DFT-r2SCAN predicts that ScCo$_{2}$C [No. 180] (+1.2% uniaxial strain along [1-100]) has a mean transverse strain of -0.393 %.
DFT-r2SCAN gives In$_{4}$PSb$_{3}$ [No. 160] (-2.25% uniaxial strain along [0001]) a mean transverse strain of 0.558 %.
DFT-PBEsol gives MnFe$_{3}$ [No. 166] (+1.2% uniaxial strain along [0001]) a mean transverse strain of -0.296 %.
DFT-r2SCAN predicts that FeNi$_{9}$Cu$_{2}$ [No. 123] (-1.2% uniaxial strain along [001]) has a mean transverse strain of 0.481 %.
DFT-r2SCAN predicts that SnSi$_{5}$C$_{6}$ [No. 146] (-3% uniaxial strain along [0001]) has a mean transverse strain of 0.325 %.
DFT-r2SCAN gives Ba$_{3}$SrMg$_{4}$ [No. 123] (-1.5% uniaxial strain along [001]) a mean transverse strain of 0.452 %.
DFT-PBEsol gives TaMnNiRh [No. 119] (+1.5% uniaxial strain along [001]) a mean transverse strain of -0.548 %.
DFT-r2SCAN gives Ni2In3 [P-3m1] (-1.2% uniaxial strain along [0001]) a mean transverse strain of 0.329 %.
r2SCAN+rVV10 predicts that h-boron nitride (+1.5% uniaxial strain along [1-100]) has a mean transverse strain of -0.091 %.
DFT-r2SCAN gives Ti2Fe3Al [P4/mmm] (+2% uniaxial strain along [001]) a mean transverse strain of -0.435 %.
DFT-r2SCAN gives Sb$_{4}$Te$_{3}$ [No. 166] (-3% uniaxial strain along [11-20]) a mean transverse strain of 1.498 %.
DFT-r2SCAN predicts that Cu2Al3 [P-3m1] (+2.4% uniaxial strain along [1-100]) has a mean transverse strain of -0.655 %.
DFT-r2SCAN gives ZrNbSi$_{2}$Bi$_{2}$ [No. 99] (-2.4% uniaxial strain along [001]) a mean transverse strain of 0.688 %.
DFT-PBEsol predicts that 4H-zinc monosulfide (+1% uniaxial strain along [0001]) has a mean transverse strain of -0.248 %.
DFT-r2SCAN predicts that Rb2CoF4 [I4/mmm] (-2% uniaxial strain along [110]) has a mean transverse strain of 0.531 %.
DFT-r2SCAN gives LaYSbBi [No. 160] (+1% uniaxial strain along [11-20]) a mean transverse strain of -0.290 %.
r2SCAN+D3(BJ) gives 2H-niobium(IV) sulfide (+1.5% uniaxial strain along [1-100]) a mean transverse strain of -0.348 %.
DFT-r2SCAN predicts that RhPd [No. 141] (+2% uniaxial strain along [001]) has a mean transverse strain of -0.686 %.
r2SCAN+D3(BJ) gives sudovikovite (platinum(IV) selenide) (+1% uniaxial strain along [11-20]) a mean transverse strain of -0.609 %.
DFT-r2SCAN predicts that Sn3SeTe2 [P-3m1] (-0.5% uniaxial strain along [0001]) has a mean transverse strain of 0.159 %.
DFT-r2SCAN gives infinite-layer SrCuO$_{2}$ (-1.5% uniaxial strain along [001]) a mean transverse strain of 0.189 %.
DFT-PBEsol gives CaFe$_{2}$Si$_{2}$ [No. 139] (-3% uniaxial strain along [001]) a mean transverse strain of 1.431 %.
HSE06+D3 gives HfSn$_{2}$SSe$_{5}$ [No. 156] (-0.75% uniaxial strain along [1-100]) a mean transverse strain of 0.192 %.
DFT-r2SCAN gives ScGaAl$_{2}$O$_{6}$ [No. 164] (+1.5% uniaxial strain along [0001]) a mean transverse strain of -0.362 %.